According to HSE06, F interstitial in amorphous In-Ga-Zn-O (In:Ga:Zn = 2:2:1) (Fermi level at the conduction band minimum, against ½F2) (remark: a learned potential made the glass; not checked against measurements) has a σ(E_f) over sites, q = -1 of 0.35 eV. At the r2SCAN level, oxygen vacancy in amorphous mixed Ga–Zn oxide, metal ratio Ga:Zn = 1:1 (Fermi level at the conduction band minimum, against ½O2) (remark: a learned potential made the glass; not checked against measurements) shows a σ(E_f) over sites, q = +2 of 0.86 eV and a σ(E_f) over sites, q = 0 of 0.35 eV. At the r2SCAN level, V_O–H complex with a single H in a-InGaZnO4 (quenched at 3 K/ps) (Fermi level at the conduction band minimum, against ½O2 and ½H2) (remark: a learned potential made the glass; not checked against measurements) shows a σ(E_f) over sites, q = +1 of 0.42 eV. According to r2SCAN, oxygen vacancy (V_O) in amorphous indium gallium zinc oxide with In:Ga:Zn = 2:1:3 (Fermi level at the conduction band minimum, against ½O2) (remark: a learned potential made the glass; not checked against measurements) has a σ(E_f) over sites, q = +2 of 0.63 eV. According to HSE06 (relaxed in HSE06), Cl-doped amorphous In-Zn-O (one Cl_O, In:Zn = 1:3) (Fermi level at the conduction band minimum, against ½Cl2 and ½O2) (remark: a learned potential made the glass; not checked against measurements; the sites that gave a value needn't be typical; some sites trap no further electrons; some of its traps are shallow in r2SCAN, and may ionise in a larger cell) has a σ(E_f) over sites, q = -1 of 0.81 eV. According to HISS, F on O's site in amorphous In-Ga-Zn oxide (In:Ga:Zn = 1:2:1) (Fermi level at the conduction band minimum, against ½F2 and ½O2) (remark: a learned potential made the glass; not checked against measurements) has a σ(E_f) over sites, q = +1 of 0.29 eV. According to HISS, a-InGaZnO (In:Ga:Zn = 5:1:6) with one O atom replaced by N (Fermi level at the conduction band minimum, against ½N2 and ½O2) (remark: a learned potential made the glass; not checked against measurements, and a related check on crystals missed; a single hole may be bound too weakly) has a σ(E_f) over sites, q = 0 of 0.31 eV. According to HISS, N on O's site in amorphous In-Ga-Zn oxide (In:Ga:Zn = 2:1:1) (Fermi level at the conduction band minimum, against ½N2 and ½O2) (remark: a learned potential made the glass; not checked against measurements, and a related check on crystals missed; a single hole may be bound too weakly) has a σ(E_f) over sites, q = 0 of 0.28 eV. According to r2SCAN, one H trapped in an O vacancy in amorphous Ga2O3 (Fermi level at the conduction band minimum, against ½O2 and ½H2) (remark: a learned potential made the glass; not checked against measurements) has a σ(E_f) over sites, q = +1 of 0.37 eV and a σ(E_f) over sites, q = -1 of 0.38 eV. According to r2SCAN, N-doped amorphous Ga-Zn-O (one N_O, Ga:Zn = 1:5) (Fermi level at the conduction band minimum, against ½N2 and ½O2) (remark: a learned potential made the glass; not checked against measurements, and a related check on crystals missed; a single hole may be bound too weakly) has a σ(E_f) over sites, q = 0 of 0.16 eV. According to r2SCAN, H_O (one H on an O site) in amorphous In-Ga-Zn oxide with In:Ga:Zn = 3:1:2 (Fermi level at the conduction band minimum, against ½O2 and ½H2) (remark: a learned potential made the glass; not checked against measurements) has a σ(E_f) over sites, q = +1 of 0.25 eV. At the HSE06 (relaxed in HSE06) level, oxygen vacancy (V_O) in amorphous indium gallium zinc oxide with In:Ga:Zn = 3:2:1 (Fermi level at the conduction band minimum, against ½O2) (remark: a learned potential made the glass; not checked against measurements) shows a σ(E_f) over sites, q = +2 of 0.57 eV. At the DD-PBE0 level, N-doped amorphous In-Ga-O (one N_O, In:Ga = 3:1) (Fermi level at the conduction band minimum, against ½N2 and ½O2) (remark: a learned potential made the glass; not checked against measurements, and a related check on crystals missed; a single hole may be bound too weakly) shows a σ(E_f) over sites, q = 0 of 0.18 eV. According to r2SCAN, O interstitial in amorphous In-Ga-Zn-O (In:Ga:Zn = 4:1:1) (Fermi level at the conduction band minimum, against ½O2) (remark: a learned potential made the glass; not checked against measurements, and a related check on crystals missed) has a σ(E_f) over sites, q = 0 of 0.26 eV and a σ(E_f) over sites, q = -2 of 0.36 eV. According to DD-PBE0, Cl-doped amorphous In-Zn-O (one Cl_O, In:Zn = 2:1) (Fermi level at the conduction band minimum, against ½Cl2 and ½O2) (remark: a learned potential made the glass; not checked against measurements; the sites that gave a value needn't be typical; some sites trap no further electrons; some of its traps are shallow in r2SCAN, and may ionise in a larger cell) has a σ(E_f) over sites, q = -1 of 0.75 eV. According to DD-PBE0, a-InGaZnO (In:Ga:Zn = 5:1:3) with one O atom replaced by N (Fermi level at the conduction band minimum, against ½N2 and ½O2) (remark: a learned potential made the glass; not checked against measurements, and a related check on crystals missed) has a σ(E_f) over sites, q = +1 of 0.37 eV and a σ(E_f) over sites, q = -1 of 0.41 eV. At the HSE06 level, a-InGaZnO (In:Ga:Zn = 1:1:4) with one O atom replaced by Cl (Fermi level at the conduction band minimum, against ½Cl2 and ½O2) (remark: a learned potential made the glass; not checked against measurements) shows a σ(E_f) over sites, q = +1 of 0.67 eV. According to HSE06, Cl on O's site in amorphous In-Ga-Zn oxide (In:Ga:Zn = 1:1:2) (Fermi level at the conduction band minimum, against ½Cl2 and ½O2) (remark: a learned potential made the glass; not checked against measurements; some of its traps are shallow in r2SCAN, and may ionise in a larger cell) has a σ(E_f) over sites, q = -1 of 1.2 eV. According to HSE06 (relaxed in HSE06), an H-occupied O vacancy in amorphous In-Ga oxide with In:Ga = 1:2 (Fermi level at the conduction band minimum, against ½O2 and ½H2) (remark: a learned potential made the glass; not checked against measurements; some of its traps are shallow in r2SCAN, and may ionise in a larger cell) has a σ(E_f) over sites, q = -1 of 0.58 eV. According to HSE06, the V_O-2H complex in a-InGaZnO with In:Ga:Zn = 2:3:1 (Fermi level at the conduction band minimum, against ½O2 and ½H2) (remark: a learned potential made the glass; not checked against measurements) has a σ(E_f) over sites, q = +2 of 0.53 eV and a σ(E_f) over sites, q = 0 of 0.41 eV. According to HSE06 (relaxed in HSE06), N-doped amorphous In-Zn-O (one N_O, In:Zn = 1:1) (Fermi level at the conduction band minimum, against ½N2 and ½O2) (remark: a learned potential made the glass; not checked against measurements, and a related check on crystals missed) has a σ(E_f) over sites, q = +1 of 0.41 eV and a σ(E_f) over sites, q = 0 of 0.26 eV. According to HSE06, hydrogen interstitial (H_i) in amorphous Ga-Zn oxide with Ga:Zn = 5:1 (Fermi level at the conduction band minimum, against ½H2) (remark: a learned potential made the glass; not checked against measurements) has a σ(E_f) over sites, q = +1 of 0.21 eV and a formation energy standard deviation across sites (charge -1, -1 state restricted to the hydride) of 0.31 eV. At the r2SCAN level, oxygen vacancy in amorphous mixed Ga–Zn oxide, metal ratio Ga:Zn = 2:1 (Fermi level at the conduction band minimum, against ½O2) (remark: a learned potential made the glass; not checked against measurements) shows a σ(E_f) over sites, q = +2 of 0.68 eV and a σ(E_f) over sites, q = 0 of 0.32 eV. According to HISS, oxygen vacancy in amorphous mixed In–Zn oxide, metal ratio In:Zn = 1:2 (Fermi level at the conduction band minimum, against ½O2) (remark: a learned potential made the glass; not checked against measurements; some of its traps are shallow in r2SCAN, and may ionise in a larger cell) has a σ(E_f) over sites, q = 0 of 0.38 eV.